Formula; Symmetry; Case; observed; Functional; Result
YAg2ScO4; R-3m; no spin; -; r²SCAN; "mass density 5.67 g cm⁻³; atomization energy per atom 5.60 eV atom⁻¹"
hexagonal manganese iron boride MnFeB; P6_3mc; -; -; GGA-PBEsol; "mass density 7.67 g cm⁻³; decomposition energy ΔEd (compound minus competing phases) 282 meV/atom; DOS at EF 0.55 per eV per atom"
orthorhombic Ti2O7S; Cccm; -; -; r2SCAN+rVV10; "mass density 3.08 g cm⁻³; decomposition energy ΔEd (compound minus competing phases) 54 meV/atom; atomization energy per atom 5.83 eV atom⁻¹"
monoclinic ZnY2GeO6; P2_1/c; -; -; r²SCAN; "mass density 5.23 g cm⁻³; decomposition energy ΔEd (compound minus competing phases) 67 meV/atom; atomization energy per atom 5.86 eV atom⁻¹"
Ca2TaTe4; P-1; -; -; r²SCAN; "mass density 5.71 g cm⁻³; decomposition energy ΔEd (compound minus competing phases) 75 meV/atom; atomization energy per atom 4.24 eV atom⁻¹; DOS at EF 0.19 per eV per atom"
monoclinic palladium gold gallium oxide Pd2AuGaO5; P2_1/m; -; -; r²SCAN; "mass density 8.37 g cm⁻³; decomposition energy ΔEd (compound minus competing phases) 35 meV/atom; atomization energy per atom 4.05 eV atom⁻¹; DOS at EF 0.10 per eV per atom"
hexagonal aluminum hafnium sulfide Al2HfS5; P6_3mc; -; -; r2SCAN+rVV10; "mass density 3.95 g cm⁻³; decomposition energy ΔEd (compound minus competing phases) 22 meV/atom; atomization energy per atom 5.14 eV atom⁻¹"
orthorhombic Mn3BC; Cmcm; -; -; r²SCAN; "mass density 6.51 g cm⁻³; decomposition energy ΔEd (compound minus competing phases) 69 meV/atom; atomization energy per atom 4.86 eV atom⁻¹; DOS at EF 0.47 per eV per atom"
monoclinic barium lanthanum manganese fluoride BaLaMnF7; Pc; -; -; r2SCAN+U; "mass density 5.28 g cm⁻³; decomposition energy ΔEd (compound minus competing phases) 33 meV/atom"
tetragonal copper germanide Cu9Ge; P4/mmm; -; -; r²SCAN; "mass density 8.66 g cm⁻³; decomposition energy ΔEd (compound minus competing phases) 93 meV/atom; atomization energy per atom 3.80 eV atom⁻¹; DOS at EF 0.29 per eV per atom"
triclinic PbNaCs4NS3; P1; -; -; r²SCAN; "mass density 4.04 g cm⁻³; decomposition energy ΔEd (compound minus competing phases) 56 meV/atom; atomization energy per atom 3.01 eV atom⁻¹"
trigonal AgRuCoScSr; P3m1; -; -; r²SCAN; "mass density 6.04 g cm⁻³; decomposition energy ΔEd (compound minus competing phases) 192 meV/atom; atomization energy per atom 4.09 eV atom⁻¹; DOS at EF 0.65 per eV per atom"
triclinic SrMnC2O6; P-1; -; -; r2SCAN+U; "mass density 3.63 g cm⁻³; decomposition energy ΔEd (compound minus competing phases) 18 meV/atom"
SrTiInSi2; P21/m; -; -; r²SCAN; "mass density 4.70 g cm⁻³; decomposition energy ΔEd (compound minus competing phases) 70 meV/atom; atomization energy per atom 4.21 eV atom⁻¹; DOS at EF 0.27 per eV per atom"
orthorhombic WNiCu2 intermetallic; Pmmn; -; -; r²SCAN; "mass density 12.55 g cm⁻³; decomposition energy ΔEd (compound minus competing phases) 284 meV/atom; atomization energy per atom 4.84 eV atom⁻¹; DOS at EF 0.40 per eV per atom"
tetragonal Mn13O24P2; I-4c2; -; -; r2SCAN+U; "mass density 4.62 g cm⁻³; decomposition energy ΔEd (compound minus competing phases) 16 meV/atom"
tetragonal InCuGe2As4; I-4; -; -; r²SCAN; "mass density 5.51 g cm⁻³; decomposition energy ΔEd (compound minus competing phases) 2 meV/atom; DOS at EF 0.00 per eV per atom"
triclinic copper iron hafnium oxide CuFeHf2O6; P-1; -; -; r2SCAN+U; "mass density 7.90 g cm⁻³; decomposition energy ΔEd (compound minus competing phases) 71 meV/atom"
triclinic barium samarium magnesium nitride Ba2SmMgN3; P-1; -; -; r²SCAN; "mass density 5.63 g cm⁻³; decomposition energy ΔEd (compound minus competing phases) 115 meV/atom"
MgTe; P63/mmc; -; "MgTe (phase not stated): cohesive energy = 132 kcal/mol (four-coordinate structure); MgTe (wurtzite, P63mc): density = 3.86 g/cm³ (calculated density)"; r2SCAN+rVV10; "mass density 4.01 g cm⁻³; decomposition energy ΔEd (compound minus competing phases) 85 meV/atom; atomization energy per atom 3.10 eV atom⁻¹"
tetragonal strontium indium aluminum oxide SrInAlO4; P4_122; -; -; r²SCAN; "mass density 5.36 g cm⁻³; decomposition energy ΔEd (compound minus competing phases) 261 meV/atom; atomization energy per atom 5.26 eV atom⁻¹"
orthorhombic yttrium indium nitride YIn3N4; Cmc2_1; -; -; r²SCAN; "mass density 6.27 g cm⁻³; decomposition energy ΔEd (compound minus competing phases) 72 meV/atom; atomization energy per atom 4.30 eV atom⁻¹"
WGaSi; Cmce; -; -; r²SCAN; "mass density 10.25 g cm⁻³; decomposition energy ΔEd (compound minus competing phases) 147 meV/atom; atomization energy per atom 5.21 eV atom⁻¹; DOS at EF 0.39 per eV per atom"
monoclinic barium manganese oxide Ba2Mn2O5; C2; -; -; r²SCAN; "mass density 5.98 g cm⁻³; decomposition energy ΔEd (compound minus competing phases) 34 meV/atom; atomization energy per atom 5.31 eV atom⁻¹"